## Si substituting for Mo at the (114)[1-10] symmetric tilt grain boundary in C11b MoSi2, one antisite atom per 0.81 nm²
r²SCAN results
remark: not checked against measurements; the host has moments that may be an artifact; the fracture surfaces are metastable
free-surface segregation energy from a substitutional site in bulk MoSi2 (negative if bound) (antisite atom left where the cleavage finds it): -5.85 eV

## C in place of Si at the coincidence heterointerface of tetragonal MoSi₂(110) and TiN(001), A = 1.06 nm² per solute, coincidence lattice of 6:12 surface meshes, azimuthal rotation 1.7°, TiN strained by 2.7% and -3.8%
r²SCAN results
remark: not checked against measurements; an idealized interface, with no sites tried inside the TiN
substitutional-solute segregation energy to the MoSi₂ fracture surface from bulk MoSi₂ (negative for favorable segregation): -1.58 eV